Simulation summary

Compound & System & Method & Remark & log10 k$_{des}$(200 °C) in s⁻¹ & log10 k$_{des}$(300 °C) in s⁻¹ & log10 k$_{des}$(400 °C) in s⁻¹ \\
\hline
AlHBr2 adsorbed on W(110) & - & detailed balance with unit sticking on optB88-vdW//rev-vdW-DF2 & the same calculation in rev-vdW-DF2 missed its lab check on binding energies; some starts fell apart, so it may be short-lived & -13.0 & -7.8 & -4.2 \\
SiCl$_{3}$N(CH$_{3}$)$_{2}$ on the mixed cobalt/silicon-terminated CoSi (100) surface & - & detailed balance with unit sticking on rev-vdW-DF2 & this method missed its lab check on binding energies; an adsorbed state has a lower form, perhaps behind a barrier & 7.7 & 9.4 & 10.5 \\
SiH$_{4}$ surface species on a Mo$_{3}$Si(110) slab with silicon termination & - & detailed balance with unit sticking on r²SCAN+rVV10//rev-vdW-DF2 & the same calculation in rev-vdW-DF2 missed its lab check on binding energies & 0.7 & 3.4 & 5.3 \\
CH2CHCHCH2 adsorbed on Ru(10-11) & - & detailed balance with unit sticking on rev-vdW-DF2 & this method missed its lab check on binding energies & -11.4 & -6.2 & -2.6 \\
AlH$_{3}$(N(CH$_{3}$)$_{3}$) adsorbed on Al-terminated Al$_{3}$Ta(110) & - & detailed balance with unit sticking on RPBE//rev-vdW-DF2 & the same calculation in rev-vdW-DF2 missed its lab check on binding energies & 10.2 & 11.5 & 12.4 \\
Hacac adsorbed on Ni/Si-terminated NiSi(111) & Hacac: acetylacetone (enol) & detailed balance with unit sticking on optB88-vdW//rev-vdW-DF2 & the same calculation in rev-vdW-DF2 missed its lab check on binding energies & 2.0 & 5.1 & 7.2 \\
Al(CH$_{3}$)I$_{2}$/Mo(111) & - & detailed balance with unit sticking on optB88-vdW//rev-vdW-DF2 & the same calculation in rev-vdW-DF2 missed its lab check on binding energies & -23.0 & -15.8 & -10.8 \\
CH$_{3}$NH$_{2}$ on CsCl-type RuSi(110) terminated by both Ru and Si & - & detailed balance with unit sticking on RPBE//rev-vdW-DF2 & the same calculation in rev-vdW-DF2 missed its lab check on binding energies & 12.4 & 13.1 & 13.5 \\
SiClF$_{3}$ on the mixed silicon/titanium-terminated Ti$_{5}$Si$_{3}$ (0001) surface & - & detailed balance with unit sticking on RPBE//rev-vdW-DF2 & the same calculation in rev-vdW-DF2 missed its lab check on binding energies; its magnetic state may differ from rev-vdW-DF2's; the program warned about an electronic state; some starts fell apart, so it may be short-lived & 9.2 & 10.5 & 11.4 \\
CH$_{3}$ on Ni-terminated δ-Ni$_{2}$Si(100), indexed with b < a < c & - & detailed balance with unit sticking on rev-vdW-DF2 & this method missed its lab check on binding energies & -5.4 & -1.6 & 1.1 \\
CO$_{2}$/Pt(111) & - & detailed balance with unit sticking on rev-vdW-DF2 & this method missed its lab check on binding energies & 12.3 & 12.5 & 12.6 \\
Al(Me-amd)Cl$_{2}$ adsorbed on Al/Ir-terminated IrAl(110) & Me-amd: N,N'-dimethylacetamidinate & detailed balance with unit sticking on r²SCAN+rVV10//rev-vdW-DF2 & the same calculation in rev-vdW-DF2 missed its lab check on binding energies & -3.4 & 0.8 & 3.8 \\